Cd3SeC3 [P-6m2] was studied in PBEsol, where its lowest optical phonon at the zone centre (negative if imaginary) equals -336.9 cm⁻¹.

HfZrNb2Ge2 [I4mm] was studied in MACE-MPA-0 (machine-learned potential), where its lowest optical phonon at the zone centre (negative if imaginary) equals 84.65 cm⁻¹.

PdCaF6 [R-3] was studied in PBEsol, where its lowest optical phonon at the zone centre (negative if imaginary) equals 98.08 cm⁻¹.

Within PBEsol, In3Ga3AlAs7 [R3m] is found to have a lowest optical phonon at the zone centre (negative if imaginary) of 27.84 cm⁻¹, a mean lattice thermal conductivity at 300 K of 13.94 W/(m K), a lattice thermal conductivity across the c axis at 300 K of 15.62 W/(m K), a lattice thermal conductivity along the c axis at 300 K of 10.58 W/(m K) and a mean lattice thermal conductivity at 300 K with a single isotope of each element of 14.01 W/(m K).

Within PET-OMat-S (machine-learned potential), barium tritelluride [C2/m] is found to have a lowest optical phonon at the zone centre (negative if imaginary) of 34.88 cm⁻¹.

Within MACE-MPA-0 (machine-learned potential), Co8N [Fm-3m] (using the Mn8N cell parameters) is found to have a lowest optical phonon at the zone centre (negative if imaginary) of 98.52 cm⁻¹.

TiSTe [P3m1] was studied in r2SCAN+rVV10, where its lowest optical phonon at the zone centre (negative if imaginary) equals 20.56 cm⁻¹.

Within HSE06, CGe2Si5 [I-42m] (+2.25% [110]/[001] shear strain) is found to have a lowest optical phonon at the zone centre (negative if imaginary) of 155.3 cm⁻¹.